First-principles data

Co1 Cs4 O4 in P-42_1c
functional: DFT-PBE
site magnetic moment (max.): 2.79 μB
J_s: 0.00 T
energetic preference for ferromagnetism over the lowest-lying alternative ordering: -3 meV per magnetic atom

ScCo3B2 in P6/mmm, no spin
functional: DFT (r2SCAN)
N(E_F): 0.518 per eV per atom

MnCoB in Pmma
functional: DFT (r2SCAN)
D_calc: 7.45 g/cm3
energy above the convex hull of competing phases: -64 meV atom⁻¹
cohesive energy: 5.09 eV atom⁻¹
N(E_F): 0.34 per eV per atom

F5 Nb2 O7 V2 in P1
functional: r²SCAN+rVV10
E_f: -2.94 eV atom⁻¹

Fe4 Np1 P12 in Im-3
functional: DFT (r2SCAN)
D_calc: 5.95 g/cm3
energy above the convex hull of competing phases: -47 meV atom⁻¹
cohesive energy: 4.31 eV atom⁻¹

La1 O6 Sb1 Si1 in P2_1/m
functional: hybrid DFT (HSE06)
computed smallest direct gap: 4.58 eV

Na2 O10 U3 in I4/mmm, NM calculation
functional: r²SCAN+U
D_calc: 7.10 g/cm3
experimental value: Na2 O10 U3 (rhombic): density 6.912 g/cm³ (powder)

Co2 Pd2 W1 in C2/m
functional: DFT (r2SCAN)
E_f: 0.12 eV atom⁻¹

F6 Ge1 Rb2 in P6_3mc
functional: hybrid DFT (HSE06)
computed smallest direct gap: 8.73 eV

TlCrO2 in R-3m
functional: r²SCAN+U
net magnetic moment μ: 0.73 μB/atom

Ag1 Lu1 Te2 in P-42_1m
functional: r²SCAN+rVV10
atomic volume: 28.1 A^3/atom

C2 Ti1 Zr1 in P6_3/mmc
functional: DFT (r2SCAN)
net magnetic moment μ: 0.00 μB/atom